MgScPtAu (space group F-43m), (110) surface, 11.5 Å film | HSE06 | average DOS within approximately ±0.2 eV of the Fermi level: 0.502 states/eV per atom
InAuMgCa (space group Cmc21), (010) surface plane, 10.4 Å film | TM | average DOS within approximately ±0.2 eV of the Fermi level: 0.535 states/eV per atom
Zr3NiCu2Al3 (space group P-62m) | r2SCAN | average DOS within approximately ±0.2 eV of the Fermi level: 0.456 states/eV per atom
SnAg4Pd, film, in (100) orientation,, about 9 Å thick (on the ordered crystal's own axes), with Ni for the outermost Ag | HSE06 | average DOS within approximately ±0.2 eV of the Fermi level: 0.385 states/eV per atom
GaPtSc (space group Pnma), (010) surface plane, 4.3 Å film | r2SCAN+SOC | average DOS within approximately ±0.2 eV of the Fermi level: 0.698 states/eV per atom
Ta5W (space group P4/mmm), (110) surface, 4.6 Å film | r2SCAN (remark: doubtful) | average DOS within approximately ±0.2 eV of the Fermi level: 1.230 states/eV per atom
Zn12CoMg (space group C2/m), (100) surface plane, 10.4 Å film | HISS | average DOS within approximately ±0.2 eV of the Fermi level: 0.219 states/eV per atom
UMn4P2 (space group P42/mnm), (100) surface, 10.4 Å film | PBEsol (remark: doubtful: the cells may be in different spin or electronic states, so their differences needn't come from the stated change) | average DOS within approximately ±0.2 eV of the Fermi level: 1.673 states/eV per atom
In4PtSr (space group Cmcm), (110) surface plane, 4.4 Å film | WC | average DOS within approximately ±0.2 eV of the Fermi level: 0.708 states/eV per atom
Rh3Nb2Mg (space group P4/mmm) | HISS | average DOS within approximately ±0.2 eV of the Fermi level: 0.669 states/eV per atom
Au2Ba3Ge4, film, in (001) orientation,, about 9 Å thick (on the ordered crystal's own axes), with La for the outermost Ba | PBEsol | average DOS within approximately ±0.2 eV of the Fermi level: 0.805 states/eV per atom
Hf2CSb (space group P63/mmc), (11-20) surface plane, 5.1 Å film | rev-vdW-DF2 | average DOS within approximately ±0.2 eV of the Fermi level: 0.582 states/eV per atom
NbCoGe2 (space group P4/nmm) | HSE06 | average DOS within approximately ±0.2 eV of the Fermi level: 0.321 states/eV per atom
Ni2SeTe2 (space group P-1) | r2SCAN | average DOS within approximately ±0.2 eV of the Fermi level: 0.600 states/eV per atom
dimolybdenum carbide (space group P-31m), (10-10) surface plane, 18.0 Å film | HSE06 | average DOS within approximately ±0.2 eV of the Fermi level: 0.550 states/eV per atom
In3Pt2 (space group P-3m1), (0001) surface plane, 5.5 Å film | PBEsol | average DOS within approximately ±0.2 eV of the Fermi level: 0.446 states/eV per atom